hexagonal V2Se3S [P-6m2]
functional: r2SCAN+rVV10
magnetic moment per atom: 0.00 μ_B/atom

hexagonal BaLa5In3 intermetallic [P-62m]
functional: DFT-r2SCAN
magnetic moment per atom: 0.21 μ_B/atom

Rb3Ce2InSe6 [C2/m]
functional: r2SCAN+rVV10
magnetic moment per atom: 0.17 μ_B/atom

trigonal CoAuSn2 intermetallic [P-3m1]
functional: DFT-r2SCAN
magnetic moment per atom: 0.00 μ_B/atom

RuTa2O7F [Cmmm]
functional: DFT-r2SCAN
magnetic moment per atom: 0.00 μ_B/atom

HfMn5Al7 [Imm2]
functional: DFT-r2SCAN
magnetic moment per atom: 0.00 μ_B/atom

tetragonal sodium calcium uranium sulfide (Na2CaUS4) [I-4m2]
functional: DFT-r2SCAN
magnetic moment per atom: 0.00 μ_B/atom

hexagonal cerium silver germanide (CeAgGe) [P63mc]
functional: DFT-r2SCAN
magnetic moment per atom: 0.00 μ_B/atom

Sc4Co3Ga [P4/mmm]
functional: DFT-r2SCAN
magnetic moment per atom: 0.27 μ_B/atom

monoclinic silver lead plutonium oxide (AgPbPuO5) [C2/c]
functional: r2SCAN+U
magnetic moment per atom: 0.00 μ_B/atom

monoclinic sodium actinium platinum oxide (NaAc2PtO6) [P21/c]
functional: DFT-r2SCAN
magnetic moment per atom: 0.10 μ_B/atom

rhombohedral Eu2SeAt2 [R-3m]
functional: r2SCAN+rVV10
magnetic moment per atom: 2.80 μ_B/atom

monoclinic strontium neptunium vanadium oxide (Sr2NpVO6) [P21/c]
functional: DFT-r2SCAN
magnetic moment per atom: 0.40 μ_B/atom

monoclinic Ag3Mg2(PO4)3 [C2/c]
functional: DFT-r2SCAN
magnetic moment per atom: 0.00 μ_B/atom

Ti5AuGa4 [P4/mmm]
functional: DFT-r2SCAN
magnetic moment per atom: 0.00 μ_B/atom

Ca3Cu2Si4O14 [C2/c]
functional: DFT-r2SCAN
magnetic moment per atom: 0.00 μ_B/atom

orthorhombic hafnium chromium phosphide (HfCrP) [Pnma]
functional: DFT-r2SCAN
magnetic moment per atom: 0.00 μ_B/atom

cubic aluminum chromium fluoride (AlCrF6) [Fm-3m]
functional: r2SCAN+U
magnetic moment per atom: 0.00 μ_B/atom

monoclinic TlUSe2Cl [P21/m]
functional: r2SCAN+rVV10
magnetic moment per atom: 0.00 μ_B/atom

orthorhombic La5Co2Zn2 intermetallic [Cmce]
functional: DFT-r2SCAN
magnetic moment per atom: 0.00 μ_B/atom

monoclinic potassium lanthanum cerium selenide (K3La2CeSe6) [C2/m]
functional: r2SCAN+rVV10
magnetic moment per atom: 0.08 μ_B/atom

cubic calcium cobalt antimonide (CaCo4Sb12) [Im-3]
functional: DFT-r2SCAN
magnetic moment per atom: 0.10 μ_B/atom

CaPa(PO4)2 [P-1]
functional: DFT-r2SCAN
magnetic moment per atom: 0.08 μ_B/atom

beta-TiFeH [Pmma]
functional: DFT-r2SCAN
magnetic moment per atom: 0.33 μ_B/atom

Ca2Cu2US5 [C2/m]
functional: DFT-r2SCAN
magnetic moment per atom: 0.20 μ_B/atom

rhombohedral Ca2ScNi9 intermetallic [R-3m]
functional: DFT-r2SCAN
magnetic moment per atom: 0.22 μ_B/atom

tetragonal Nb5MoMn4 intermetallic [P4/mmm]
functional: DFT-r2SCAN
magnetic moment per atom: 0.00 μ_B/atom

CaMn8O16 [Pc]
functional: r2SCAN+U
magnetic moment per atom: 0.00 μ_B/atom

monoclinic copper magnesium tantalum oxide (CuMg2Ta2O8) [C2/c]
functional: r2SCAN+U
magnetic moment per atom: 0.08 μ_B/atom

Gd2Mn3Sb4S12 [P-1]
functional: DFT-r2SCAN
magnetic moment per atom: 0.00 μ_B/atom

tetragonal TiVRu2 intermetallic [P4/mmm]
functional: DFT-r2SCAN
magnetic moment per atom: 0.16 μ_B/atom

Ba2CaNpO6 [P21/c]
functional: r2SCAN+U
magnetic moment per atom: 0.00 μ_B/atom